## polar orthorhombic ZrO2, gallium on the zirconium site (Ga_Zr)
DD-RSH-CAM results
remark: this method missed its lab check
transition level above valence band (+1/-1): 1.96 eV
transition level below conduction band (+1/-1): 4.51 eV

## amorphous Ta2O5 with 4.7 OH per nm², reaction O-H* + Hf(NMe2)4 → O-Hf(NMe2)3* + HNMe2 (Hf(NMe2)4 = tetrakis(dimethylamido)hafnium) at a full inhibitor layer of (dimethylamino)trimethylsilane (bound by SiMe3(NMe2) + H* → SiC3H9* + C2H7N; 3.9 per nm²), less one molecule per cell,, 1.27 nm² cell
r²SCAN+rVV10 results
remark: an unconfirmed saddle; one patch of a glass that a learned potential made; the slab has a lower form
Bader charge of the reacting O atom at the transition state: -1.19 e
Bader charge of the reacting H atom at the transition state: 0.46 e
Bader charge of the reacting Hf atom at the transition state: 2.39 e
Bader charge of the reacting N atom at the transition state: -1.19 e

## gas-phase oxidative addition Rh(acac)(cod) + HI → RhH(acac)(cod)I, acac: acetylacetonate, cod: 1,5-cyclooctadiene
ωB97X-D3(BJ) results
Hirshfeld charge on the Rh in the first reactant: 0.34 e
I-H distance (reacting bond in the second reactant): 1.61 Å
I-H Mayer bond order (reacting bond in the second reactant): 0.99
Hirshfeld charge on the I in the second reactant: -0.06 e

## monoclinic HfO2 (space group P21/c), Cd on Hf's site, charge -2, atom: Hf with 7 O at 1.95 to 2.30 Å, 3.9 Å from the defect
HSE06 ΔSCF on r²SCAN geometries results
remark: such values missed their lab check, which had only other elements; the frozen core may make Hf's shifts 10 to 20% too large
core-level Hf 4f binding-energy shift (relative to the perfect crystal): -0.60 eV

## one antimony atom on free-standing graphene with a six-atom hole (one ring) whose 6 rim atoms each carry one hydrogen atom
r²SCAN+rVV10 results
remark: not checked against measurements; assumes that the spin changes freely
barrier to pass through the sheet from where it lands: 1.57 eV

## gas-phase RuF5 + Zn(C2H5)2 ligand-exchange product complex before dissociation into Ru(C2H5)F4 and Zn(C2H5)F, spin multiplicity 4
ωB97X-V results
remark: spin-contaminated
F-Zn distance (shorter additional bond between the two reactants): 1.95 Å
F-Zn Mayer bond order (shorter additional bond between the two reactants): 0.40
F-Zn distance (longer additional bond between the two reactants): 2.00 Å
F-Zn Mayer bond order (longer additional bond between the two reactants): 0.34
total Hirshfeld charge on the first reactant's atoms: -0.78 e
net spin population on the first reactant's atoms: 2.10

## C1 Ta2 (space group No. 164), neutral vacancy on the tantalum sublattice (V_Ta)
PBEsol on r²SCAN geometries results
remark: not checked against measurements
formation energy (against bulk Ta): 5.68 eV

## TiN(111)/o-Hf0.5Zr0.5O2/TiN(111) heterostructure with extra O at an areal density of 5.6 nm⁻², Ti atom (bonded to 7 O at 2.08 to 2.23 Å and 1 Zr at 2.62 Å; 3.1 Å from the defect's centre; 2.5 Å into the orthorhombic Hf0.5Zr0.5O2 from the electrode's outer plane that the polarization points towards) at Al on N's site (in the electrode's outer plane that the polarization points towards) in a stack
r2SCAN results
remark: one small model of the interface; the oxide has a head-to-head domain wall; includes a wider rearrangement of the stack; atoms move off their sites
Bader charge of Ti (ground state): 1.40 e
gain of electrons on the atom with a core hole (in the bands within about 1 eV of the Fermi level): 0.17

## Hf1 O4 Zr1 (space group No. 2), tungsten on the hafnium site (W_Hf), ordered alloy
G0W0@r²SCAN + r²SCAN relaxation energies results
remark: spin-orbit coupling matters here, and is left out; less sure for a partly filled d or f shell; the host's gap may be too narrow; not converged with the cell's size; not checked against measurements
transition level above valence band (+2/+1): 2.90 eV

## Si(100)-(2×1), with one H on each dimer atom, etch step (*Si)2(*SiH)SiH + H2O(g) → (*Si)2(*SiH)Si(OH) + H2(g) (H2O replacing H), 1.18 nm² cell
transition-state theory on HSE06-D3(BJ)//r²SCAN+rVV10 results
remark: r2SCAN+rVV10 missed its lab check on barriers
log10 of the rate of crossing the barrier in s⁻¹ (from the gas at 1 Torr, per free site, 25 °C): -20.6
log10 of the rate of crossing the barrier in s⁻¹ (from the gas at 1 Torr, per free site, 250 °C): -10.5
log10 of the rate of crossing the barrier in s⁻¹ (from the gas at 1 Torr, per free site, 600 °C): -5.1
log10 of the rate constant of crossing the barrier in s⁻¹ (from the adsorbed state, 25 °C): -14.5
log10 of the rate constant of crossing the barrier in s⁻¹ (from the adsorbed state, 250 °C): -3.3

## α-cristobalite SiO2(101) with 4.9 single silanols per nm², Hf atom (in C9H24HfN3O3; bonded to 3 N, and to 2 O of the surface) of the adsorbed product of the step O-Hf(NEtMe)3* + O3 → O-Hf(NEtMe)2(NMeCHMe-OOOH)* (earlier: Hf(NEtMe)4 binds at O-H and loses NEtMe as HNEtMe), coverage 0.61 per nm²
HSE06 ΔSCF on r²SCAN+rVV10 geometries results
remark: not checked against measurements; the product may have lower forms; less sure for a transition metal in a compound
core-level Hf 4f7/2 binding-energy shift (relative to Hf bonded to 4 N in gaseous Hf(NEtMe)4): 0.86 eV

## P + K system (two neutral atoms in free space), lowest electronic state found, unrestricted calculation
scalar-relativistic ωB97M-V results
remark: unlike r2SCAN's
net number of unpaired spins (0.15 Å apart): 0.00
net number of unpaired spins (0.2 Å apart): 0.00
net number of unpaired spins (0.7 Å apart): 0.00

## gaseous InMe3(py), name: trimethyl(pyridine)indium
ωB97M-V//ωB97X-D3(BJ) results
C 2p share of the orbital emptied by vertical ionization: 76 %
In 5p share of the orbital emptied by vertical ionization: 10 %
H 1s share of the orbital emptied by vertical ionization: 5 %
C 2s share of the orbital emptied by vertical ionization: 5 %
root-mean-square radius of the orbital emptied by vertical ionization: 2.1 Å

## In-Zn-O in the amorphous phase (In:Zn at. ratio 1:3), O atom (bonded to 1 In and 3 Zn; 3.51 Å from the defect) at interstitial H (charge +1; as a hydroxyl; nearest metals Zn at 2.5 Å, Zn at 2.5 Å, Zn at 2.5 Å, Zn at 2.6 Å and Zn at 2.7 Å)
r2SCAN results
remark: such values missed their lab check; a learned potential made the glass; the sign means little, as η is near 1
quadrupole coupling C_Q of ¹⁷O: -1.65 MHz
field-gradient asymmetry η: 0.99

## solution-phase equilibrium C3H6NO2⁻ + [Co(H2O)6]²⁺ ⇌ [Co(C3H6NO2)(H2O)4]⁺ + 2 H2O (solvent: water), ligand, in any protonation state: β-alaninate
r²SCAN-D4/SMD//B3LYP-D4 with 12 explicit outer waters results
remark: the same calculation in ωB97M-V/SMD missed its lab check; the method's mean absolute error on like measurements is 1.9 log units
log10 of the binding constant at 25 °C: 8.0

## vacancy-compensated Nd-doped HfO2 (monoclinic, P21/c) with 6.25% Nd on cation sites and 1.56% vacancies on O sites, in-plane cell vectors of the polar phase's (001) plane scaled by +2% biaxial strain, own orientation of lowest energy, one special quasi-random Hf30Nd2O63 cell
r²SCAN+rVV10 results
mean Bader charge of Nd: 2.20 e
mean Bader charge of Hf: 2.72 e
mean Bader charge of O: -1.36 e